compound; symmetry; functional; remark; result
CoCu₃Ni; Cm; PBEsol; doubtful: the cell and its end members may not have kept one structure; energy relative to the composition-weighted average of Co₄Ni and Cu₄Ni in their I4/m forms 102.6 meV per atom
Co₂Cu₂Ni; C2/m; PBEsol; -; "energy relative to the composition-weighted average of Co₄Ni and Cu₄Ni in their I4/m forms 96.52 meV per atom; Poisson's ratio from the Hill-averaged bulk and shear moduli 0.312; isotropic aggregate VP 5.850 km s⁻¹; transverse sound velocity vt of the polycrystalline aggregate 3.059 km s⁻¹; θD from the mean sound velocity 461.4 K"